{"formula": "α-cristobalite SiO2(101) with a single-silanol density of 4.9 nm⁻²", "case": "band of the rock of CH3 bonded to N (the 2nd highest in wavenumber of 3 such; 3 modes per cell) at the reacting site after the step O-H* + HfCp(NMe2)3 → O-Hf(NMe2)3* + CpH, 1.6 nm² surface cell", "xc": "DFT-PBEsol", "remark": "such values missed their lab check in r2SCAN+rVV10; the product may have lower forms", "ω_harm (intensity-weighted mean) [cm-1]": 1132}